Calculated properties

When the (11-20) surface of B2NP [R3m] (7.2 Å film) is calculated with PET-OMat-S (machine-learned potential), the surface energy is 0.49 J/m².
When fcc Pd(111) (t_film = 20.5 Å) is calculated with r2SCAN, the surface energy is 1.47 J/m². As measured, Pd (fcc, Fm-3m) has a mean surface energy of 2.1 J/m².
When A-type Sc2O3(0001) (t_film = 5.6 Å) is calculated with PBE (remark: doubtful: it includes the strain energy of another functional's geometry), the surface energy is 0.35 J/m².
When CdAg3(100) [No. 58] (t_film = 10.0 Å) is calculated with MACE-MPA-0 (machine-learned potential), the surface energy is 0.68 J/m².
When the (10-10) surface of RbC8 [P6/mmm] (12.9 Å film) is calculated with LDA (remark: doubtful: it includes the strain energy of another functional's geometry), the surface energy is 2.94 J/m².
When Al4GaP4As(11-20) [No. 160] (t_film = 5.8 Å) is calculated with SCAN (remark: doubtful: it includes the strain energy of another functional's geometry), the surface energy is 1.05 J/m².
We ran PET-OMat-S (machine-learned potential) on Ni2Pt3Co(110) [No. 123] (t_film = 5.7 Å) and found that its surface energy is 2.17 J/m².
When B20 CoSi(001) [No. 198] (t_film = 8.9 Å) is calculated with LDA (remark: doubtful: it includes the strain energy of another functional's geometry), the surface energy is 2.37 J/m².
When MnP-type CrP(100) (t_film = 10.7 Å) is calculated with LDA (remark: doubtful: it includes the strain energy of another functional's geometry), the surface energy is 3.21 J/m².
When Cu2Ni(110) [No. 12] (t_film = 9.9 Å) is calculated with EAM (force field), the surface energy is 2.56 J/m².
When InSn(010) [No. 12] (t_film = 11.8 Å) is calculated with PET-OMAD-S (machine-learned potential), the surface energy is 0.46 J/m².
When ZrSc2CaO6(010) [No. 14] (t_film = 5.1 Å) is calculated with PBEsol, the surface energy is 0.83 J/m².
When Ba2Si3Ge(010) [No. 44] (t_film = 4.7 Å) is calculated with SevenNet-l3i5 (machine-learned potential), the surface energy is 0.43 J/m².
We ran PET-MAD-S 1.6 (machine-learned potential) on Hg2STe(11-20) [No. 160] (t_film = 8.7 Å) and found that its surface energy is 0.13 J/m².
We ran PBE on Ta2MgO6(001) [No. 136] (t_film = 18.4 Å) (remark: doubtful: it includes the strain energy of another functional's geometry) and found that its surface energy is 1.99 J/m².
We ran LDA on SnAuNi2(110) [No. 225] (t_film = 8.8 Å) (remark: doubtful: it includes the strain energy of another functional's geometry) and found that its surface energy is 1.46 J/m².
We ran PBE on Nb4CN2(100) [No. 119] (t_film = 4.4 Å) (remark: doubtful: it includes the strain energy of another functional's geometry) and found that its surface energy is 1.61 J/m².
We ran PBEsol on Ge3Si2C(010) [No. 8] (t_film = 7.2 Å) and found that its surface energy is 1.06 J/m².
We ran PBEsol on Ni(001) [No. 225] (t_film = 6.9 Å) and found that its surface energy is 2.63 J/m². In the lab, Ni (Fm-3m) shows a mean surface energy of 2.28 J/m².
We ran optB86b-vdW on FeS(001) [No. 62] (t_film = 8.4 Å) (remark: doubtful: it includes the strain energy of another functional's geometry) and found that its surface energy is 0.96 J/m².
We ran r²SCAN+D4 on GaTh2(100) [No. 140] (t_film = 11.2 Å) and found that its surface energy is 1.69 J/m².
When the (010) surface of Hf3ZrN4 [C2/m] (6.4 Å film) is calculated with PET-OMat-S (machine-learned potential), the surface energy is 2.26 J/m².
When 211 MAX phase AlV2C(10-10) (t_film = 12.5 Å) is calculated with PBEsol, the surface energy is 3.40 J/m².
When the (001) surface of TiGe2O6 [C2] (17.6 Å film) is calculated with PBE, the surface energy is 0.43 J/m².
When the (001) surface of PdSi [P213] (9.7 Å film) is calculated with PBEsol, the surface energy is 0.79 J/m².
When the (110) surface of Li [Fm-3m] (6.1 Å film) is calculated with MEAM (force field), the surface energy is 0.42 J/m².
When B2 CsI(110) (t_film = 6.4 Å) is calculated with PBEsol, the surface energy is 0.13 J/m².
We ran PBEsol on B2 AlRu(110) (t_film = 12.6 Å) and found that its surface energy is 2.57 J/m².
When TiHfGe2Si2(110) [No. 22] (t_film = 4.3 Å) is calculated with PBE (remark: doubtful: it includes the strain energy of another functional's geometry), the surface energy is 1.24 J/m².
When CrTiO4(100) [No. 31] (t_film = 8.7 Å) is calculated with PBEsol, the surface energy is 1.12 J/m².
When CuAl2(100) [No. 12] (t_film = 13.4 Å) is calculated with r2SCAN (remark: doubtful: it includes the strain energy of another functional's geometry), the surface energy is 0.95 J/m².
We ran MACE-MPA-0 (machine-learned potential) on Ge3C(10-10) [No. 186] (t_film = 9.3 Å) and found that its surface energy is 0.57 J/m².